Simulation summary

compound	symmetry	case	theory	remark	calculated E_gap [eV]
AuYSi	P6₃mc, No. 186	-	HISS+SOC	-	0.00
RhSb₂ (rhodium diantimonide)	P2₁/c, No. 14	(001) surface, film thickness 9.0 Å	HSE06	-	0.00
AgBSe₂ (110)	I4̄2d, No. 122	film thickness 8.0 Å	PBEsol	-	1.52
Ni₃PtFe₃Mn (110)	P4mm, No. 99	film thickness 3.7 Å	r2SCAN	-	0.00
Ni₄MnSi₅Ge	Cm, No. 8	-	PBEsol+DMFT	-	0.00
Ca2CuSb	I4/mmm	-	HSE06	doubtful: the gap is so narrow that the bands may be crossed or inverted	0.05
CuNiMg₂	Fm3̄m, No. 225	-	HSE06	-	0.00
In2Al2SSe3	Pm	-	PBEsol+D3(BJ)	-	0.93
Ga₅Zn₂Ag₄ (001)	C2/m, No. 12	film thickness 6.3 Å	r2SCAN+SOC	-	0.00
AlZn₄Pd₅ (110)	P4/mmm, No. 123	film thickness 4.4 Å	optB88-vdW	-	0.00
ScK₃H₆	C2/m, No. 12	-	evGW0@PBEsol	-	6.33
TiAgAl2	P4mm	(110) surface, 8.4 Å film	HSE06	-	0.00
BiRuSc₂	P4/mmm, No. 123	-	HSE06	-	0.00
NiCo₂Fe₂ (112̄0)	R3m, No. 160	film thickness 7.4 Å	HSE12s	-	0.00
Cu₂Pd₃W (110)	P4/mmm, No. 123	film thickness 7.8 Å	r2SCAN+SOC	-	0.00
Cs2TlH3F6	C2/m	-	HSE06	-	6.37